r2SCAN+rVV10 predicts that the reaction Mg-O + H2 → Mg-H + H-O of one molecule with one Mg-O bond in MgSiO3 in non-crystalline form (at one 2.01 Å bond picked for a low transition state, with the attacked Mg bonded to 4 O, and the leaving O to 1 Si and 3 Mg at angles of 88°, 91° and 122° to the bond, with the molecule beside it, before it reacts) (remark: a learned potential made the glass) has a Bader atomic charge Q of the attacked magnesium centre of 1.68 e, a net Bader charge on the departing O of -1.65 e, a QTAIM charge of the molecule's attacking H atom of -0.04 e and an atoms-in-molecules (AIM) net charge of the transferred hydrogen of 0.01 e.